β-Si3N4(0001) surface with 6.0 F atoms and 6.0 NH groups per nm², etch step (*N)2(*NH)SiF + HCl(g) → (*N)(*NH)SiClF + *NH (HCl breaking the Si-N back bond (to *N)), lateral cell size: 1.50 nm² / r²SCAN+rVV10 (remark: charges from the smooth valence density) / Σq_Bader (gas-derived atoms, products adsorbed) -0.26 e
(10-10) face of AlN with one F adsorbed on each topmost Al site and one H on each topmost N site, etch step *NH + HCl(g) → Cl (on 1 Al) + *NH-H (HCl splitting its H-Cl bond), lateral cell size: 0.93 nm² / r²SCAN+rVV10 (remark: charges from the smooth valence density) / overall Bader (AIM) charge on the atoms of gas-phase origin at the TS geometry -0.22 e
diamond(100)-(2×1), with one F on each dimer atom, etch step (*C)2(*CF)CF + HF(g) → (*C)2CF2 + *CHF (HF breaking the C-C dimer bond), 1.01 nm² cell / r²SCAN+rVV10 (remark: charges from the smooth valence density) / overall Bader (AIM) charge on the atoms of gas-phase origin at the TS geometry -0.41 e / Σq_Bader (gas-derived atoms, products adsorbed) -0.58 e
bare (100)-oriented MgO substrate, etch step SF4(g) → F (on 1 Mg) + SF3 (on 2 Mg and 1 O), with the surface's Mg-O parted (SF4 breaking its S-F bond), lateral cell size: 1.41 nm² / r²SCAN+rVV10 (remark: the saddle covers only a later part of the step; charges from the smooth valence density) / overall Bader (AIM) charge on the atoms of gas-phase origin at the TS geometry -0.46 e
bare (110)-oriented In0.5Ga0.5As substrate, etch step HF(g) → F (on 1 Ga) + H (on 1 As) (HF splitting its H-F bond, starting over Ga and As), lateral cell size: 1.46 nm² / r²SCAN+rVV10 (remark: the alloy is an ordered stand-in; charges from the smooth valence density) / overall Bader (AIM) charge on the atoms of gas-phase origin at the TS geometry -0.42 e / Σq_Bader (gas-derived atoms, products adsorbed) -0.91 e
bare (110)-oriented rutile GeO2 surface, etch step Br2(g) → Br (on 1 Ge) + Br (on 1 O) (Br2 breaking its Br-Br bond), lateral cell size: 1.07 nm² / r²SCAN+rVV10 (remark: sensitive to the slab's thickness; charges from the smooth valence density) / Σq_Bader (gas-derived atoms, products adsorbed) -0.05 e
bare (110) face of GaP, reaction H2O(g) → OH* + H* (dissociative adsorption; OH goes to the Ga atom and H to the P atom) at two bonded surface atoms (bare Ga and bare P), computational cell spanning 1.25 nm^2 / r²SCAN+rVV10 (remark: charges from the smooth valence density) / Bader charge summed over the atoms from the gas phase, transition state -0.38 e / q_Bader of the atoms that came from the gas, with the products adsorbed -1.06 e
clean m-ZrO2(-111), reaction TiCl4 → TiCl3* + Cl* (dissociative adsorption), computational cell spanning 1.33 nm^2 / r²SCAN+rVV10 (remark: charges from the smooth valence density) / Bader charge summed over the atoms from the gas phase, transition state -0.31 e / q_Bader of the atoms that came from the gas, with the products adsorbed -0.34 e